We ran LC-ωPBE-D3(BJ)/SMD//B3LYP-D4 with no outer waters on the aqueous conversion of [Mn(C3H4N2)(OH)(H2O)4]⁺ (distorted octahedral, sextet, ligand bound by 1 ring N, protonated at ring N) to [Mn(C3H4N2)(OH)(H2O)3]⁺ (trigonal bipyramidal, sextet, ligand bound by 1 ring N, protonated at ring N) (balanced by liquid water; ligand, in any protonation state: imidazole) (remark: not checked against measurements) and found that its standard free energy change ΔG° at 25 °C is -10.7 kJ mol⁻¹.
We ran transition-state theory on optB88-vdW//r²SCAN+rVV10 (no better than guessing on published processes) on the initial uptake of bis(tert-butylimido)bis(dimethylamido)molybdenum after the inhibitor aniline (100 Pa; a layer with a one-molecule gap in each cell wherever it stays) on bare W(110) against amorphous Si₃N₄ having 4.3 NH₂ and 4.3 NH sites per nm² (precursor partial pressure 10 Pa) (remark: r2SCAN+rVV10 missed its lab check on sticking probabilities; first steps on ideal surfaces, not a film's selectivity; one patch of a glass that a learned potential made; the slab has a lower form; this approach missed its lab check on selectivity; uptake on W(110) may be too high) and found that its log10 of the uptake selectivity for W(110) over Si₃N₄ (ratio of rates) at 150 °C is 2.8, its log10 of the uptake selectivity for W(110) over Si₃N₄ (ratio of rates) at 250 °C is 4.0 and its log10 of the uptake selectivity for W(110) over Si₃N₄ (ratio of rates) at 350 °C is 4.4.
When an O atom (bonded to 2 Ga and 1 Zn; 3.67 Å from the defect) at interstitial H (charge +1; as a hydroxyl; nearest metals In at 2.6 Å, Zn at 2.6 Å, Ga at 2.7 Å, In at 2.8 Å and Zn at 2.8 Å) in amorphous InGaZnO4 of low density (5.24 g/cm³) is calculated with LAK on r²SCAN geometries (remark: such values missed their lab check; a learned potential made the glass), the ¹⁷O quadrupolar coupling constant C_Q is -2.44 MHz.
We ran RPBE//rev-vdW-DF2 on Ru(CH₂CHCHCH) on the (0001) surface of ruthenium precovered with 11.8 oxygen atoms per nm² (slab area 1.02 × 10⁻¹⁴ cm² per cell) (remark: the same calculation in rev-vdW-DF2 missed its lab check on clean surfaces) and found that its ΔEf (vs. Ru(s), CH₄(g), H₂(g)) is 6.75 eV.
When gaseous RuS3 (name: ruthenium trisulfide) is calculated with r²SCAN-D4//ωB97X-D3(BJ) (remark: not checked against measurements; the double hybrid and the other functionals disagree), the first adiabatic ionization energy (cation relaxes to a rearranged structure) is 8.55 eV, the adiabatic electron affinity (AEA) is 3.06 eV and the VDE of the anion is 3.00 eV.
We ran RPBE//rev-vdW-DF2 on the reaction MoH2Cp2* → MoH2(cyclo[CCHCHCHCH])(Cp)* + H* on Mo(110) precovered with 1.1 (Cp) per nm² (slab area 1.75 × 10⁻¹⁴ cm² per cell) and found that its Ea,app (from the gas-phase reactant) is -0.88 eV.
We ran DFT (r2SCAN) on cobalt on the nitrogen site in TaTiN₂ (I4₁/amd, #141) (ordered phase of the alloy) and found that its q_Bader(Co) is -1.65 e, its atomic magnetic moment of cobalt is 0.0 μ_B, its relaxation volume is 9.2 Å3, its d_min(Co-Ti) is 2.18 Å and its d_min(Co-Ta) is 2.26 Å.
When t-Hf₀.₅Zr₀.₅O₂:Gd (P42/nmc) with 6.25% Gd on the cation sublattice and 1.56% charge-compensating V_O on the O sublattice (epitaxially strained to the (001) plane of the polar phase at +2% biaxial strain, in its own lowest-energy orientation, single Hf₁₅Zr₁₅Gd₂O₆₃ SQS) is calculated with r²SCAN+rVV10 (remark: the tetragonal cell is distorted, and is tetragonal only on average), the V/N_cation is 35.32 Å3 and the average biaxial film stress σf (compressive negative) is 0.1 GPa.
We ran r²SCAN ΔSCF on r²SCAN+rVV10 geometries on a C atom (in C4H13MoN2; bonded to 3 H and N; 2.5 Å above the adsorbate-free surface's top heavy atom; one of 2 alike) of the adsorbed product of the step O-Mo(NMe2)3* → O-MoH(NMe2)2* + MeN=CH2 (earlier: Mo(NMe2)4 binds at O-H and loses NMe2 as HNMe2) on α-cristobalite SiO₂ (101) with silanol number αOH = 4.9 nm⁻² (single silanols) (at a coverage of 0.61/nm²) (remark: not checked against measurements; not fully relaxed in its magnetic state; the product may have lower forms) and found that its core-level C 1s binding-energy shift (relative to C bonded to 3 H and N in gaseous Mo(NMe2)4) is 0.96 eV, its initial-state part of the C 1s shift (relative to C bonded to 3 H and N in gaseous Mo(NMe2)4) is 1.40 eV and its final-state (screening) part of the C 1s shift (relative to C bonded to 3 H and N in gaseous Mo(NMe2)4) is -0.44 eV.
When the reaction SiH4(g) → SiH3* + H* (dissociative adsorption; SiH3 goes to the Ge atom and H to the Ga atom) at the two atoms of one dimer (bare Ge and bare Ga) on clean (001) surface of germanium with 2×1 periodicity (slab model with a 2.56 nm² lateral cell) is calculated with r²SCAN+rVV10, the ΔZPE‡ (transition state minus adsorbed state) is -0.04 eV, the zero-point energy correction to the transition-state energy relative to the separated reactants is -0.01 eV, the change in zero-point energy on adsorption, before reaction is 0.03 eV and the ΔE_ZPE of the product state, referenced to the separated reactants is 0.01 eV.
When the breaking of the silicon–oxygen bond of Si(OSiH₃)(OH)₂-OSiH₃, a cluster mimicking SiO₂, by the F⁻ anion with the NH₄⁺ cation in water (associative reaction path, 1 M etchant as a preformed complex, 3 added explicit waters) is calculated with PBE0-D3(BJ)/SMD//B3LYP-D4 (remark: this method missed its lab check), the largest free energy barrier at 25 °C measured from the reactants or any preceding minimum is 65.0 kJ mol⁻¹ and the per-bond log10 TST rate (rate in s⁻¹) for 1 M preassociated etchant at T = 25 °C is 1.4.
We ran r²SCAN-D4//PBE0-D3(BJ) on the gas-phase reaction Sn(OiPr)4 + H2S → Sn(OiPr)3(SH) + iPrOH (remark: not checked against measurements) and found that its heat of reaction at 298 K (ΔH, negative if exothermic) is -28.4 kJ mol⁻¹.
When TiO₂ anatase (I41/amd film in (001) orientation, strained -0.5% along both in-plane directions) is calculated with DFT (LDA) (remark: not checked against measurements), the calculated band gap Eg is 2.16 eV.
When a Ga atom (neighbours O at 1.85, 1.88, 1.92 and 2.22 Å; nearest metal Ga at 3.00 Å; 1.54 Å from the defect) with the most spin in its sphere at an O vacancy (charge +1; the missing O was bonded to 3 Ga; nearest metals Ga at 1.5 Å, Ga at 1.8 Å, Ga at 2.3 Å, Ga at 3.2 Å and Ga at 3.3 Å) in Ga₂O₃ (amorphous) is calculated with LAK on r²SCAN geometries (remark: a learned potential made the glass; this form is never the stable one in HSE06), the atomic s spin population ρs in the PAW sphere is 0.058 electrons, the p-projected spin density integrated over the atomic PAW sphere is 0.068 electrons and the nd↑ − nd↓ in the atom's PAW sphere is 0.013 electrons.
When In on Mg's site in MgO (Fm-3m) (charge +1) is calculated with PBEsol (partly with r²SCAN force constants) + T-matrix (remark: not checked against measurements; the defect's scattering is probably a little low; a weak resonance can come from the cell's size), the resonant frequency of phonon–defect scattering is 4.6 THz.
We ran r²SCAN + T-matrix and Boltzmann transport on C on Sb's site in AlSb (F-43m) (charge -1, no free-carrier scattering, 1e20 defects/cm³) (remark: this method missed its lab check on dopants that give free carriers; the defect's scattering is probably a little low) and found that its average phonon-defect scattering rate at 0.5 THz due to force-constant changes only is 0.023 ns⁻¹, its average phonon-defect scattering rate at 1 THz due to force-constant changes only is 0.64 ns⁻¹, its average phonon-defect scattering rate at 1.5 THz due to force-constant changes only is 7.8 ns⁻¹, its average phonon-defect scattering rate at 2 THz due to force-constant changes only is 41 ns⁻¹ and its average phonon-defect scattering rate at 3 THz due to force-constant changes only is 130 ns⁻¹.